r2SCAN+rVV10//rev-vdW-DF2 predicts that atomic C adsorbed on Al/Cu-terminated θ-CuAl2(101) (remark: the same calculation in rev-vdW-DF2 missed its lab check; the surface itself rearranges) has a formation energy (against CH4(g) and H2(g)) of 2.41 eV. optB88-vdW//rev-vdW-DF2 predicts that CH₃CCHCCH₂ on η2-CuAl(001) with mixed Al/Cu termination (cell axes ordered b < c < a) (remark: the same calculation in rev-vdW-DF2 missed its lab check) has a formation energy (against CH4(g) and H2(g)) of 4.70 eV. HISS gives a vacancy on the C site near the SiO₂-on-4H-SiC(11̄00) interface (3.7 Å into the 4H-SiC from interface 1, at a site bonded to 4 Si, Fermi level at the VBM of 4H-SiC, against graphite) (remark: one site in one model; not checked against measurements) a formation energy (charge +2) of 1.56 eV, a formation energy (charge +1) of 3.24 eV, a formation energy (charge 0) of 5.27 eV, a formation energy (charge -1) of 8.43 eV and a formation energy (charge -2) of 11.63 eV. rev-vdW-DF2 gives CHCHCHCHCHCO adsorbed on the Rh(100) surface (remark: this method missed its lab check) a formation energy (against CH4(g), H2O(g) and H2(g)) of 4.75 eV. optB88-vdW//rev-vdW-DF2 gives CH2CHC adsorbed on Ir(100) (remark: the same calculation in rev-vdW-DF2 missed its lab check) a formation energy (against CH4(g) and H2(g)) of 2.23 eV. rev-vdW-DF2 gives AlH(acac)/Al-terminated NiAl(100) (acac: acetylacetonate) (remark: this method missed its lab check) a formation energy (against Al(s), CH4(g), H2O(g) and H2(g)) of 1.09 eV. DFT (r2SCAN) predicts that an O vacancy near the interface of HfO₂/SiO₂ on the (001) surface of Si (2.3 Å into the amorphous SiO2 from interface 3, the second interface of SiO2 with HfO2, at a site bonded to 2 Si, Fermi level at the VBM of Si, against O2 molecules) (remark: one site in one model; not checked against measurements) has a formation energy (charge 0) of 5.86 eV. DFT (r2SCAN) gives O_i near the amorphous SiO₂/amorphous InGaZnO₄ interface, model 2 (5.2 Å into the amorphous InGaZnO4 from interface 2, bonded to 1 O at charge +2, bonded to 1 Si + 2 Zn at charge -2, Fermi level at the VBM of amorphous InGaZnO4, against O2 molecules) (remark: one site in one model; its depth differs with its charge; not checked against measurements) a formation energy (charge +2) of 0.98 eV, a formation energy (charge +1) of 0.84 eV, a formation energy (charge -1) of 1.85 eV and a formation energy (charge -2) of 2.46 eV. DFT (r2SCAN) predicts that H_i in a-In-W-O (In:W = 14:1) (mean over sites, Fermi level at the conduction band minimum, against ½H2) (remark: a learned potential made the glass; not checked against measurements; single trapped electrons weren't searched, and may be lower in hybrids) has a formation energy (charge +1) of -1.10 eV and a formation energy (charge -1, counting only the hydride at -1) of 1.45 eV. HISS predicts that an O vacancy near the interface of amorphous Al₂O₃ on monolayer MoS₂ (1.5 Å into the amorphous Al2O3 from interface 1, at a site bonded to 3 Al, Fermi level at the VBM of monolayer MoS2, against O2 molecules) (remark: one site in one model; a charge may be bound only by the small cell; not checked against measurements) has a formation energy (charge +1) of 4.05 eV. rev-vdW-DF2 gives SiCH₃ adsorbed on the Pt(111) surface (remark: this method missed its lab check) a formation energy (against CH4(g), SiH4(g) and H2(g)) of -2.34 eV. DFT (r2SCAN) predicts that substitutional N on the O site near the interface of Al₂O₃ on Al₀.₂₅Ga₀.₇₅N(0001) (1.1 Å into the amorphous Al2O3 from interface 2, the N face, (000-1), of Al0.25Ga0.75N against Al2O3, at a site bonded to 3 Al, Fermi level at the VBM of Al0.25Ga0.75N, against N2 molecules and O2 molecules) (remark: one site in one model; not checked against measurements) has a formation energy (charge +1) of 4.54 eV, a formation energy (charge 0) of 4.70 eV and a formation energy (charge -1) of 6.35 eV. hybrid DFT (HSE06) gives interstitial H near the interface of Al2O3 on cation-terminated In0.5Ga0.5As(001) (0.6 Å into the amorphous Al2O3 from interface 1, the upper cation-terminated (001) face of In0.5Ga0.5As against Al2O3, bonded to 1 O at charge +1, bonded to 1 O at charge -1, Fermi level at the VBM of In0.5Ga0.5As, against H2 molecules) (remark: one site in one model; the H stays a proton, with its electrons on the stack's own atoms; not converged with the cell's size; not checked against measurements) a formation energy (charge 0) of 1.02 eV. RPBE//rev-vdW-DF2 gives CoCl on Al/Co-terminated CoAl(110) with 6.6 preadsorbed CH₃ per nm² (0.91 nm² cell) (remark: the same calculation in rev-vdW-DF2 missed its lab check on clean surfaces) a formation energy (against Co(s), HCl(g) and H2(g)) of 0.80 eV. HISS gives interstitial-type H defect near the interface of an orthorhombic Hf₀.₅Zr₀.₅O₂(100) layer on non-crystalline SiO₂ (6.4 Å into the amorphous SiO2 from interface 1, bonded to 1 O at charge +1, bonded to 1 Si at charge -1, Fermi level at the VBM of orthorhombic Hf0.5Zr0.5O2, against H2 molecules) (remark: one site in one model; its depth differs with its charge; not checked against measurements) a formation energy (charge -1) of 6.95 eV. RPBE//rev-vdW-DF2 gives additional H adatom on Ru(0001) already carrying 11.8 H atoms/nm² (1.02 nm² cell) (remark: the same calculation in rev-vdW-DF2 missed its lab check on clean surfaces) a formation energy (against H2(g)) of -0.36 eV and a change in adsorption energy from the clean surface (positive if weaker) of 0.11 eV. rev-vdW-DF2 predicts that EtCp adsorbed on Al/Ru-terminated RuAl(110) (remark: this method missed its lab check) has a formation energy (against CH4(g) and H2(g)) of 5.19 eV. optB88-vdW//rev-vdW-DF2 predicts that H(ads) on Mo₃Si(110) (Si termination, F precoverage 8.9 nm⁻²) (1.35 nm² cell) (remark: the same calculation in rev-vdW-DF2 missed its lab check on clean surfaces; the surface itself rearranges) has a formation energy (against H2(g)) of -0.24 eV and a change in adsorption energy from the clean surface (positive if weaker) of -0.21 eV. HISS predicts that interstitial F in amorphous Ga-Zn oxide (Ga:Zn = 1:1) (mean over sites, Fermi level at the conduction band minimum, against ½F2) (remark: a learned potential made the glass; not checked against measurements) has a formation energy (charge -1) of -4.31 eV. rev-vdW-DF2 predicts that CH₃N(CH₂)CH₂ surface species on a Ni₂Al₃(101̄1) slab with aluminum termination (remark: this method missed its lab check) has a formation energy (against CH4(g), NH3(g) and H2(g)) of 1.37 eV. hybrid DFT (HSE06) gives O interstitial near the amorphous La₂O₃/amorphous SiO₂ interface (3.2 Å into the amorphous La2O3 from interface 1, bonded to 4 La + 1 O at charge +2, bonded to 4 La at charge -2, Fermi level at the VBM of amorphous La2O3, against O2 molecules) (remark: one site in one model; includes a wider rearrangement of the stack; the defect moves or rebonds away from this site; not converged with the cell's size; its depth differs with its charge; not checked against measurements) a formation energy (charge -2) of 3.02 eV. DFT (r2SCAN) predicts that gallium on the hafnium site near the interface of a-HfO₂ on a-InGaZn₄O₇ (6.0 Å into the amorphous HfO2 from interface 2, at a site bonded to 6 O, Fermi level at the VBM of amorphous InGaZn4O7, against α-Ga and hcp Hf) (remark: one site in one model; not checked against measurements) has a formation energy (charge +2) of 6.81 eV, a formation energy (charge +1) of 5.98 eV and a formation energy (charge -1) of 7.56 eV. rev-vdW-DF2 gives Hf(HF)(NH)F adsorbed on the Hf/N termination of HfN(100) (remark: this method missed its lab check; some starts fell apart, so it may be short-lived) a formation energy (against Hf(s), HF(g), NH3(g) and H2(g)) of -3.84 eV. hybrid DFT (HSE06) predicts that hafnium on the silicon site near the HfO₂/silicon(001) interface (0.4 Å into the amorphous HfO2 from interface 2, the lower (001) face of Si against HfO2, at a site bonded to 2 O + 2 Si, Fermi level at the VBM of Si, against hcp Hf and Si) (remark: one site in one model; includes a wider rearrangement of the stack; a hybrid's energy for a metal is a doubtful reference; not checked against measurements) has a formation energy (charge +1) of -0.77 eV, a formation energy (charge 0) of -0.37 eV and a formation energy (charge -1) of 1.33 eV.